Simulation summary

[DFT (LDA)] Al4SbAs3 (P-43m) (remark: doubtful: it includes the strain energy of another functional's geometry): ΔH_mix relative to AlSb (F-43m) and AlAs (F-43m) = 27.55 meV atom⁻¹